Computed values

rhombohedral Cs$_2$Rb$_2$ZnBi$_2$ (space group R$\bar{3}$m, #166) by HSE06 (remark: doubtful) -> hole effective mass m$_h$* harmonically averaged over directions 1.224 m0
CrGaSe3 (space group Cc), Ti substituting for Cr, 1 in 6 by r²SCAN+rVV10 -> ΔE$_{sub}$ -1.03 eV
trigonal CoPt$_2$Ni$_2$Si$_4$ (space group P3m1, #156) by PET-OMat-S (machine-learned potential) -> lowest optical phonon frequency at Γ (imaginary shown as negative) 33.46 cm^-1
K2CdGeSe4 (space group I-42m) by SCAN -> hole effective mass m$_h$* harmonically averaged over directions 0.960 m0
orthorhombic BaSrSi (space group Pnma, #62), neutral Sr-on-Ba antisite, 24-site supercell, all Δμ = 0 relative to the elemental phases by LDA (remark: doubtful: it includes the strain energy of another functional's geometry) -> ΔE$_f$ 0.12 eV
HMnCl$_3$, freestanding sheet by HSE06 -> valence band maximum below the vacuum level 7.41 eV
trigonal Ta$_2$CSeTe (space group P3m1, #156), freestanding sheet, 1 monolayer by rev-vdW-DF2 -> ΔH$_f$ -0.62 eV per atom
Ca2Zn3Ge (space group Pmc21) by HISS -> density of electronic states g(E) within roughly 0.4 eV on either side of the Fermi level 0.263 states/eV per atom
cubic Ta$_5$V$_3$Mo$_4$Os$_4$ (space group P$\bar{4}$3m, #215) by r²SCAN -> calculated electronic band gap 0.00 eV
orthorhombic IrRh$_2$Al$_4$ (space group Cmmm, #65) by MACE-MPA-0 (machine-learned potential) -> cell volume per atom 15.0 A^3/atom
SrMnSb2 (space group P4/nmm), (100) surface, 8.7 Å film by LDA (remark: not the ground state) -> density of electronic states g(E) within roughly 0.2 eV on either side of the Fermi level 0.720 states/eV per atom, spin polarization near the Fermi level 7.96 %, highest spin magnetic moment among all atomic sites 2.545 μB
hexagonal HfZr (space group P$\bar{6}$m2, #187), at a (0001) biaxial strain of +3% by TPSS -> density of electronic states g(E) within roughly 0.4 eV on either side of the Fermi level 0.996 states/eV per atom
tetragonal Rb$_2$MnBr$_4$ (space group I4/mmm, #139) by r²SCAN -> length of lattice vector a 5.331 Å, lattice parameter c 16.98 Å
orthorhombic MoPd$_2$(100) surface (space group Cmcm, #63), 12.3-Å-thick slab by LDA -> work function Φ 5.23 eV
GeBi2Te4 (space group R-3m), Hg substituting for Bi, 25% Hg by r²SCAN+rVV10 -> length of lattice vector a 4.312 Å, lattice parameter c 41.35 Å, average distance from the dopant site to its 6 nearest neighbors 3.203 Å, relative change in volume per atom -2.109 %
tetragonal BaAl$_2$Ge$_2$(101) surface (space group I4/mmm, #139), 16.1-Å-thick slab by PBEsol -> nearest-neighbor distance averaged over all atoms 2.731 Å, height difference between the highest and lowest nuclei in the film 14.87 Å, shortest nearest-neighbor distance 2.496 Å
hexagonal HfIr$_6$Si$_4$ (space group P$\bar{6}$m2, #187), neutral Si vacancy (6-fold site), 33-site supercell by r²SCAN -> density of electronic states g(E) within roughly 0.4 eV on either side of the Fermi level 0.356 states/eV per atom
tetragonal InAlSe$_2$(100) surface (space group I4/mcm, #140), 8.1-Å-thick slab by r²SCAN (remark: doubtful) -> density of electronic states g(E) within roughly 0.2 eV on either side of the Fermi level 0.132 states/eV per atom
orthorhombic PdSi(110) surface, 8.7-Å-thick slab by PBEsol -> work function Φ 4.65 eV
tetragonal Hf$_4$FeP (space group P4/mcc, #124) by PBEsol -> density of electronic states g(E) within roughly 0.4 eV on either side of the Fermi level 0.963 states/eV per atom
In2Ga6AsSe7 (space group P1), far pair by r²SCAN+D3(BJ) -> length of lattice vector a 7.703 Å, b-axis lattice constant 7.737 Å, lattice parameter c 16.23 Å, shortest As···As pair distance d$_{min}$ 6.281 Å
tetragonal Na$_3$TaS$_4$ (space group I$\bar{4}$2m, #121), vanadium-on-Ta substitution, sublattice concentration 1/5 by r²SCAN -> ΔE$_{sub}$ 1.05 eV
tetragonal Ru$_2$NiCuAl$_2$ (space group P4mm, #99), neutral Ru vacancy (next to 8 Al, 1 Ni and 5 Ru), 24-site supercell by HSE06 -> density of electronic states g(E) within roughly 0.4 eV on either side of the Fermi level 0.583 states/eV per atom
monoclinic SrCaSCl$_2$ (space group P2/m, #10) by vdW-DF2 -> ΔH$_f$ -2.63 eV per atom
Co3PtNi2 (space group P3m1) by r²SCAN -> net spin moment 1.23 Bohr magnetons per atom
cubic V$_3$Cr$_5$ (space group Im$\bar{3}$m, #229) by LDA -> density of electronic states g(E) within roughly 0.4 eV on either side of the Fermi level 0.782 states/eV per atom
tetragonal Mg$_2$CdZn$_2$Se$_5$(100) surface (space group I$\bar{4}$m2, #119), 6.2-Å-thick slab by PET-OMat-S (machine-learned potential) -> surface formation energy 0.37 J/m2
RbLuO2 (space group P63/mmc), neutral Li interstitial, 32-atom cell, from the pure elements by MACE-MPA-0 (machine-learned potential) -> ΔE$_f$ 0.67 eV
monoclinic TaNb$_3$As$_2$P$_2$ (space group Cm, #8) by PET-MAD-S 1.6 (machine-learned potential) -> transverse elastic wave velocity in the polycrystal 3.404 km/s, θ$_D$^el 440.3 K
tetragonal SrMg$_6$Ge$_2$ (space group P4/mmm, #123), Bi-on-Ge substitution, sublattice concentration 1/8 by HSE12s -> density of electronic states g(E) within roughly 0.4 eV on either side of the Fermi level 0.300 states/eV per atom
monoclinic Rb$_3$LaCl$_6$(010) surface (space group C2/m, #12), 12.0-Å-thick slab by HSE06 -> calculated E$_g$^dir 5.886 eV
MgPb2S2Se (space group P-3m1), (10-10) surface, 14.0 Å film by r²SCAN+rVV10 -> E$_{vac}$ − E$_{CBM}$ 4.02 eV